| crystal | space group | system | theory | remark | result | experiment |
|---|---|---|---|---|---|---|
| cubic Si3GeC4 | P-43m, #215 | - | PBE | - | B_0 202 GPa | - |
| AuCo2NiSn4 | P2/m | - | r2SCAN | doubtful: it includes the strain energy of another functional's geometry | energy relative to the composition-weighted average of AuNi3Sn4 and AuCo3Sn4 in their P2/m forms -3.620 meV per atom | - |
| B4 ZnO | - | neutral vacancy on the O sublattice, cell size N_atoms = 36 | HSE06@PBE | - | calculated widest DOS gap near the Fermi level E_F 2.531 eV; calculated gap between the highest occupied and lowest unoccupied levels 2.531 eV | undoped ZnO (wurtzite, P63mc): band gap 3.37 eV (bulk) |
| triclinic Sb4Se3Te3 | P-1, #2 | atomically thin sheet, 1-layer slab | PBE+D3(BJ) | - | enthalpy of formation -0.10 eV per atom | - |
| orthorhombic TiCrO4 | Pmn21, #31 | - | PBEsol | - | electronic density of states near the Fermi level (within about 0.4 eV) 0.195 states/eV per atom; spin polarization near the Fermi level 99.77 %; maximum spin magnetic moment on a single atom 1.633 μB | - |
| triclinic H5As3O10 | P-1, #2 | atomically thin sheet, 1-layer slab | r²SCAN+D4 | - | electron effective mass 0.73 m_e | - |
| rock-salt BaSe(001) surface | Fm-3m, #225 | 6.7 Å thick film | PBE | - | electron affinity 2.06 eV | BaSe (cubic, Fm-3m): electron affinity 0.95 eV (298 K) |
| trigonal Cd4Mg2S5Te | P3m1, #156 | neutral vacancy on the Te sublattice, 48 atoms per supercell, pure elements as reference | r2SCAN | doubtful: it includes the strain energy of another functional's geometry | ΔE_f 3.31 eV | - |
| ε-Cu3Sn(100) surface | Pmmn, #59 | 8.5 Å thick film | PBEsol | - | surface energy σ 1.08 J/m² | - |
| SnGeSi | P3m1 | (11-20) surface, 4.2 Å film, hydrogen-capped | r2SCAN | doubtful: it includes the strain energy of another functional's geometry | γ (relative to bulk and molecular H2) 0.258 J/m² | - |
| Tl2TiF6 | P-3m1 | - | PBEsol | - | enthalpy of formation -2.71 eV per atom | - |
| rhombohedral Sb2Se3 | - | - | r²SCAN+D4 | - | calculated energy gap 0.20 eV | Sb2Se3 (phase not stated): band gap 1.2 eV (direct, approximate value) |